First-principles data

Q: What does harmonic transition-state theory on rev-vdW-DF2 give for the surface reaction SiFI2(a) → SiFI(a) + I(a) on the Si termination of HfSi(210) (unit cell axes b < c < a) (remark: this method missed its lab check on barriers)?
A: The log10(kf/s⁻¹) at 200 °C is 11.7, the log10(kf/s⁻¹) at 300 °C is 11.8, the log10(kf/s⁻¹) at 400 °C is 12.0 and the log10 of the reverse reaction rate per site in s⁻¹ at unit coverages and 300 °C is 12.2.

Task: estimate the ωB97M-V//r2SCAN+rVV10 result for the reaction O-H* + FeCp2 → O-Fe(C5H5)* + CpH (first ligand exchange) on α-Al2O3(0001), hydroxylated, 15.3 bridging OH groups/nm² (in-plane supercell area 1.37 nm²) (remark: not checked against measurements; its electronic state is in doubt).
Answer: ΔE_rxn from the separated reactants to the separated products 1.25 eV, E(separated products, best site found) − E(separated reactants) 0.98 eV, ΔE_rxn from the separated reactants to the adsorbed products, prior to desorption 0.84 eV and product desorption energy 0.41 eV

Q: What does RPBE give for an interfacial Si dangling bond with two Si and one O neighbours at SiO2 on Si0.75Ge0.25(001) coherently strained to Si (0.7 Å into the Si0.75Ge0.25 from interface 2, total charge 0, reaction: Si• + H2 → Si-H + H) (remark: one path at one site in one model; the same calculation in HSE06 missed its lab check)?
A: The reaction energy referenced to isolated reactants, with the products fully separated is 1.44 eV.

Task: estimate the r2SCAN+rVV10 result for wz-GaN:Zn,Sn with 4.17% Zn and 4.17% Sn as percentages of all cation sites (fully relaxed, one Ga44Zn2Sn2N48 SQS, uniform switching through the layered hexagonal (P6_3/mmc) structure).
Answer: average relative displacement of anions and cations on polarization reversal 1.280 Å and average dynamical charge per anion along the switching path -2.97 e